| crystal | space group | system | method | remark | net magnetic moment of the simulation cell (spin only) [μB] | highest spin moment of any atom [μB] |
|---|---|---|---|---|---|---|
| rock-salt NaCl | Fm-3m | neutral Cl vacancy, 32-atom cell | PBE | - | 1 | 0.131 |
| defect chalcopyrite zinc gallium telluride | - | neutral Ga vacancy (site 1 of 2), 35-atom host supercell | PBE | doubtful: the moment doesn't fit the electron count, so bands are partly filled on this k-mesh | 0.763 | 0.059 |
| GeSi2N4 | P21/m | neutral N vacancy (site 3 of 4), 28-atom cell | HSE06 | doubtful | 0.000 | 0.000 |
| BiSbTe3 | - | neutral Sb vacancy in a sheet, 20-atom host supercell | PBEsol | doubtful: the moment doesn't fit the electron count, so bands are partly filled on this k-mesh | 0.756 | 0.049 |